When a surface Zn atom (bonded to 4 O; 2.6 Å below the adsorbate-free surface's top heavy atom) beside intact adsorbed HF on InGaZnO₄ (amorphous, 6.9 surface OH per nm²) (surface coverage 0.86 nm⁻²) is calculated with PBEsol ΔSCF on r²SCAN+rVV10 geometries (remark: its lab check passed, but had no case like this; one small patch, and a learned potential made the glass; the surface is metastable, as it has a lower form; at best metastable, as a reacted form is lower; a bond of the surface opens), the ΔEB(Zn 2p3/2) relative to the substrate line is 0.19 eV.

We ran PBEsol ΔSCF on r²SCAN+rVV10 geometries on a surface Zn atom (bonded to 2 F and O, and to C of the adsorbate; 1.2 Å below the adsorbate-free surface's top heavy atom) beside reacted AlMe2Cl (split into C2H6Al (on F, O and Zn) and Cl (on Zn)) on fluorinated wurtzite ZnO(10-10), with 11.9 F per nm² (coverage 0.75 per nm²) (remark: its lab check passed, but had no case like this; the surface is metastable, as it has a lower form; other products may be lower) and found that its ΔEB(Zn 2p3/2) relative to the substrate line is 0.33 eV.

We ran HSE06 ΔSCF on r²SCAN+rVV10 geometries on a Zn atom (bonded to 2 Ge of the surface) of the adsorbed product of the step ZnEt* → Zn* + Et* (earlier: ZnEt2 dissociates at its bond to Et) on bare Ge(100) in the p(2×2) buckled-dimer reconstruction (surface coverage 0.78 nm⁻²) (remark: not checked against measurements; the product may have lower forms) and found that its ΔBE of Zn 2p3/2 vs. 2-fold C-coordinated Zn in gas-phase Zn(C2H5)2 is -1.32 eV.